Sr2TiSnO6 (space group P4/mmm) (+3.38% shear strain between [001] and [100]) was studied in rigid-ion Morse (force field), where its E(ε) − E(0) equals 4.734 meV/atom and its shear stress τ equals 3.514 GPa. Within MACE-MPA-0 (machine-learned potential), Ni$_2$AgIn (space group P-6m2) ((0001)-plane biaxial strain: +3%) is found to have an E(ε) − E(0) of 11.90 meV/atom and an average in-plane normal stress (+ tensile, − compressive) of 3.607 GPa. Cu2H2OS (space group Pm) (-1.6% biaxial strain in the (001) plane) was studied in MACE-MPA-0 (machine-learned potential), where its E(ε) − E(0) equals 0.933 meV/atom and its average in-plane normal stress (+ tensile, − compressive) equals -0.781 GPa. Within PET-OMAD-S (machine-learned potential), AuIn2 (space group R3m) (+0.75% uniaxial strain along [0001]) is found to have an E(ε) − E(0) of 0.237 meV/atom and a uniaxial tensile stress (negative in compression) of 0.440 GPa. Within rev-vdW-DF2, ordered W$_{0.25}$Mo$_{0.75}$SeTe (space group P-6m2) ((0001)-plane biaxial strain: +2%) (remark: doubtful) is found to have an E(ε) − E(0) of 9.383 meV/atom. SnGeSeTe (space group R3m) (+1% uniaxial strain along [0001]) was studied in DFT-LDA, where its E(ε) − E(0) equals 0.325 meV/atom and its uniaxial tensile stress (negative in compression) equals 0.401 GPa. Within DFT-LDA, NaI (space group Fm-3m) ((001)-plane biaxial strain: +1.2%) is found to have an E(ε) − E(0) of 1.379 meV/atom and an average in-plane normal stress (+ tensile, − compressive) of 0.574 GPa. Within bond-order (force field), zinc blende GaAs (space group F-43m) ((110)-plane biaxial strain: -1%) is found to have an E(ε) − E(0) of 2.122 meV/atom and an average in-plane normal stress (+ tensile, − compressive) of -1.507 GPa. LaLuO$_3$ (space group P3m1) (uniaxial strain ∥ [0001]: +2%, transverse dimensions constant) was studied in DFT (PBEsol), where its E(ε) − E(0) equals 2.320 meV/atom and its uniaxial tensile stress (negative in compression) equals 2.928 GPa. A sheet of ZrSn$_3$S$_8$ (+2.4% in-plane biaxial strain) was studied in PET-MAD-S 1.6 (machine-learned potential), where its E(ε) − E(0) equals 12.51 meV/atom and its mean in-plane 2D stress (positive = tensile) equals 2.040 N/m. Within PET-OMat-S (machine-learned potential), IrCo3 (space group Cmc21) (+0.8% biaxial strain in the (001) plane) is found to have an E(ε) − E(0) of 1.601 meV/atom and an average in-plane normal stress (+ tensile, − compressive) of 2.703 GPa. cuprite (Cu$_2$O) ((001) biaxial strain, ε$_∥$ = +2.4%, ε$_⊥$ = 0) was studied in DFT (PBEsol), where its E(ε) − E(0) equals 9.327 meV/atom. Nb3Sb (space group Pm-3n) (+0.8% biaxial strain in the (001) plane) was studied in DFT (PBEsol), where its E(ε) − E(0) equals 2.223 meV/atom and its average in-plane normal stress (+ tensile, − compressive) equals 2.836 GPa. Within MACE-MPA-0 (machine-learned potential), ordered Sn$_{0.25}$Ge$_{0.25}$Si$_{0.5}$O$_2$ (space group C2) ((100)-plane biaxial strain: +2.4%) is found to have an E(ε) − E(0) of 2.652 meV/atom and an average in-plane normal stress (+ tensile, − compressive) of 1.081 GPa. alpha-Ge$_3$N$_4$ ((10-10)-plane biaxial strain: +2%) was studied in DFT (PBEsol), where its E(ε) − E(0) equals 10.06 meV/atom and its average in-plane normal stress (+ tensile, − compressive) equals 6.361 GPa. MgO (space group Fm-3m) (-1.5% uniaxial strain along [111]) was studied in PET-MAD-S 1.6 (machine-learned potential), where its E(ε) − E(0) equals 2.263 meV/atom and its uniaxial tensile stress (negative in compression) equals -5.285 GPa.